Formula & Space group & Method & Remark & Density of states within about 0.4 eV of the Fermi energy [states/eV per atom] & Spin polarization P close to the Fermi level [%] & Highest spin moment of any atom [μ_B] \\
\hline
MgMnIn$_4$S$_8$ & R3m, #160 & r2SCAN & not the ground state & 0.059 & 95.32 & 4.371 \\